| compound | symmetry | method | result |
|---|---|---|---|
| La2Ag2Sn3 | Cmcm | r²SCAN | average partial charge on lanthanum by Bader partitioning 1.44 e; average partial charge on silver by Bader partitioning -0.41 e; average partial charge on tin by Bader partitioning -0.69 e |
| ScRu2Ga | Fm-3m | r²SCAN | average partial charge on scandium by Bader partitioning 1.49 e; average partial charge on ruthenium by Bader partitioning -0.88 e; average partial charge on gallium by Bader partitioning 0.27 e |
| BaMg4Ga2 | Cmmm | r²SCAN | average partial charge on barium by Bader partitioning 1.16 e; average partial charge on magnesium by Bader partitioning 0.81 e; average partial charge on gallium by Bader partitioning -2.19 e |
| La3MgPd8 | R3m | r²SCAN | average partial charge on lanthanum by Bader partitioning 1.43 e; average partial charge on magnesium by Bader partitioning 1.39 e; average partial charge on palladium by Bader partitioning -0.71 e |
| Rh4Zn3Si | I4/mmm | r²SCAN | average partial charge on rhodium by Bader partitioning -0.57 e; average partial charge on zinc by Bader partitioning 0.50 e; average partial charge on silicon by Bader partitioning 0.79 e |
| Ra2EuUO6 | P2_1/c | r²SCAN | average partial charge on radium by Bader partitioning 1.61 e; average partial charge on europium by Bader partitioning 1.92 e; average partial charge on uranium by Bader partitioning 2.80 e; average partial charge on oxygen by Bader partitioning -1.32 e |
| Rb8In11 | R-3c | r²SCAN | average partial charge on rubidium by Bader partitioning 0.71 e; average partial charge on indium by Bader partitioning -0.51 e |
| Y3Sc4S8 | C2/m | r²SCAN | average partial charge on yttrium by Bader partitioning 1.83 e; average partial charge on scandium by Bader partitioning 1.70 e; average partial charge on sulfur by Bader partitioning -1.53 e |
| CeSeCl | P2_1/c | r²SCAN+rVV10 | average partial charge on cerium by Bader partitioning 1.91 e; average partial charge on selenium by Bader partitioning -1.15 e; average partial charge on chlorine by Bader partitioning -0.75 e |
| BaPdZn3 | Pm-3m | r²SCAN | average partial charge on barium by Bader partitioning 1.22 e; average partial charge on palladium by Bader partitioning -1.06 e; average partial charge on zinc by Bader partitioning -0.06 e |
| barium tritelluride | P-42_1m | r²SCAN+rVV10 | average partial charge on barium by Bader partitioning 1.40 e; average partial charge on tellurium by Bader partitioning -0.47 e |
| Ba5Al5Pb | P-6m2 | r²SCAN | average partial charge on barium by Bader partitioning 1.07 e; average partial charge on aluminum by Bader partitioning -0.66 e; average partial charge on lead by Bader partitioning -2.07 e |